DFT results

Crystal; Symmetry; Method; Bulk modulus [GPa]; experiment
LiNbO3; Pnma; r²SCAN; 79; LiNbO3 (R3c): bulk modulus 112 GPa
Ti3Cd3O; Fd-3m; r2SCAN+rVV10; 124; -
HoPt8; I4/mmm, tetragonal; r²SCAN; 232; -
TiMn2GaC2; P6_3/mmc, hexagonal; r²SCAN; 166; -
Pb31SnSe32; Pm-3m, cubic; r2SCAN+rVV10; 54; -
PtSe2; R-3m; r²SCAN; 30; -
LaPtO3; P2_1/c, monoclinic; r²SCAN; 153; -
V5Ge3; I4/mcm, tetragonal; r²SCAN; 143; -
ordered Sn0.125Si0.875; P-43m, cubic; r2SCAN+rVV10; 88; -
Ag2CdSiSe3S; Pc, monoclinic; r2SCAN+rVV10; 54; -
DyMoB4; Pbam, orthorhombic; r2SCAN+rVV10; 227; -
MgZr3O; Cmcm, orthorhombic; r²SCAN; 109; -